DFT results

Crystal	Symmetry	System	Method	Result
GeO₆W₂	P4₂/mnm, no. 136	-	r²SCAN+U	bulk modulus 247 GPa
K4Dy3BiS8	R-3m	-	r2SCAN meta-GGA	energy of formation -1.88 eV per atom
defect chalcopyrite In₂Te₄Zn	-	carriers: both	HSE06 hybrid DFT	electron mass in HSE06, in the lightest direction 0.14 mₑ; electron mass in HSE06, in the heaviest direction 0.19 mₑ; density-of-states mass of the electrons in HSE06 0.15 mₑ; assured density-of-states mass of the electrons in HSE06 0.14 mₑ; complexity factor of the electrons in HSE06 0.9; assured complexity factor of the electrons in HSE06 0.9
MoO₄Tl	P3̄, no. 147	-	r2SCAN meta-GGA	bulk modulus 13 GPa
perovskite LuGaO3	Pnma	-	r2SCAN meta-GGA	lattice thermal conductivity along a at 300 K by the Boltzmann equation in r2SCAN 6.05 W/(m K); lattice thermal conductivity along b at 300 K by the Boltzmann equation in r2SCAN 5.76 W/(m K); lattice thermal conductivity along c at 300 K by the Boltzmann equation in r2SCAN 6.46 W/(m K); free path beyond which half of the heat is carried at 300 K by the Boltzmann equation in r2SCAN 44.8 nm; mean lattice thermal conductivity with one isotope of each element at 300 K by the Boltzmann equation in r2SCAN 6.11 W/(m K); share of the heat-carrying phonons' scattering that is by four-phonon collisions at 300 K by the Boltzmann equation in r2SCAN 10.5 %
Pd₈Pt₄ScZr₃	I4/mmm, no. 139	-	r2SCAN meta-GGA	net moment 0.00 μB per atom
BeNbSi	P6₃/mmc, no. 194	-	r2SCAN meta-GGA	bulk modulus 178 GPa
As₂In₈Se₉	P3, no. 143	-	r²SCAN+rVV10	bulk modulus 24 GPa